Task: estimate the r2SCAN+rVV10 result for monoclinic (CO2)(TeF6) (space group P2/m).
Answer: atomic volume 14 Å³ per atom

Task: estimate the r2SCAN meta-GGA result for La2Sc5Zr3C2N8 (space group Cm).
Answer: atomic volume 13 Å³ per atom